Task: estimate the rev-vdW-DF2 result for rhombohedral BrHHfS in R3m, rhombohedral.
Answer: electron effective mass 0.71 mₑ

Q: What does r2SCAN meta-GGA give for cubic GaH6K2Na in Fm-3m, cubic?
A: The electron effective mass is 0.36 mₑ.

Task: estimate the r2SCAN meta-GGA result for rhombohedral AgK2Rb3Sb2 in R-3m, rhombohedral.
Answer: electron effective mass 0.20 mₑ

Q: What does DFT-LDA give for tetragonal Al2SeSi in I-42d, tetragonal?
A: The electron effective mass is 0.34 mₑ.

Q: What does DFT (PBEsol) give for monoclinic Au2Br4KRb5 in C2/m, monoclinic (remark: doubtful)?
A: The electron effective mass is 0.77 mₑ.

Task: estimate the rVV10 result for monoclinic Br4MnPb in P2/m, monoclinic (remark: doubtful).
Answer: electron effective mass 2.06 mₑ

Q: What does AK13 give for triclinic Ag4Ga4S5Se3 in P1, triclinic?
A: The electron effective mass is 0.27 mₑ.

Task: estimate the r2SCAN meta-GGA result for orthorhombic GeSe4Sr2 in Ama2, orthorhombic.
Answer: electron effective mass 0.47 mₑ

Task: estimate the r2SCAN meta-GGA result for tetragonal GaPt2SbZr2 in I-42d, tetragonal (remark: doubtful).
Answer: electron effective mass 0.97 mₑ

Task: estimate the PBEsol+D3(BJ) result for orthorhombic Li3O2PS2 in Fmm2, orthorhombic.
Answer: electron effective mass 0.65 mₑ

Task: estimate the SCAN+rVV10 result for tetragonal K2O4RbRe in I-4, tetragonal (remark: doubtful).
Answer: electron effective mass 3.38 mₑ

Task: estimate the r2SCAN meta-GGA result for orthorhombic BaGa2Te4 in Cccm, orthorhombic.
Answer: electron effective mass 0.27 mₑ

Measurements on AlAs (F-43m) find an electron mass of 0.71 m_e (low temperature).
Task: estimate the DFT (PBEsol) result for wurtzite AlAs.
Answer: electron effective mass 0.30 mₑ

Task: estimate the r2SCAN meta-GGA result for Cs2PbSnGeTe4 in Cm.
Answer: electron effective mass 0.32 mₑ

Q: What does r2SCAN meta-GGA give for monoclinic Ge2Lu2O7 in C2/m, monoclinic?
A: The electron effective mass is 0.41 mₑ.

Q: What does r2SCAN meta-GGA give for rhombohedral K2O8PbW2 in R-3m, rhombohedral?
A: The electron effective mass is 1.59 mₑ.

Q: What does r2SCAN+rVV10+SOC give for monoclinic Ag2BaSe2SiTe2 in C2, monoclinic?
A: The electron effective mass is 0.45 mₑ.

Task: estimate the r2SCAN+D3(BJ) result for monoclinic I6LuSb in C2, monoclinic.
Answer: electron effective mass 1.06 mₑ

Task: estimate the HSE12 result for monoclinic InN6Sc2Y3 in C2/m, monoclinic (remark: doubtful).
Answer: electron effective mass 0.34 mₑ

Q: What does r2SCAN meta-GGA give for orthorhombic CdHgMg2Te8Zn4 in Amm2, orthorhombic?
A: The electron effective mass is 0.13 mₑ.

Task: estimate the r2SCAN+rVV10 result for a two-dimensional crystal of rhombohedral HfS2 in R-3m, rhombohedral (3-layer-thick film).
Answer: electron effective mass 0.44 mₑ

Q: What does vdW-DF3-opt1 give for MgCdSe2 in P-4m2?
A: The electron effective mass is 0.13 mₑ.

Q: What does DFT (PBEsol) give for Pb2Zr3O8 in C2/m?
A: The electron effective mass is 1.27 mₑ.

Q: What does r2SCAN+rVV10 give for rhombohedral Br6InTlZr in R3, rhombohedral?
A: The electron effective mass is 1.84 mₑ.

Task: estimate the r2SCAN+D3(BJ) result for a sheet of KPb2C2O6F in P63/mmc (2 layers).
Answer: electron effective mass 0.95 mₑ

Task: estimate the PBEsol+D3 result for Ag6AsPO8 in R3.
Answer: electron effective mass 0.76 mₑ

Task: estimate the WC result for orthorhombic O3TiZn in Cmc21, orthorhombic (remark: doubtful).
Answer: electron effective mass 1.96 mₑ

Q: What does HSE06 hybrid DFT give for LaYMo2N6 in Pm?
A: The electron effective mass is 0.86 mₑ.

Task: estimate the N12 result for monoclinic Al3Ca4GaO10 in Cm, monoclinic.
Answer: electron effective mass 0.48 mₑ

Q: What does HSE06+D3 give for orthorhombic ISY in Pmmn, orthorhombic (remark: doubtful)?
A: The electron effective mass is 0.69 mₑ.

Q: What does r2SCAN meta-GGA give for monoclinic Cd2F8Si in C2/m, monoclinic?
A: The electron effective mass is 0.52 mₑ.

Task: estimate the DFT-LDA result for WMo2Se4Te2 in Cm (remark: doubtful).
Answer: electron effective mass 0.61 mₑ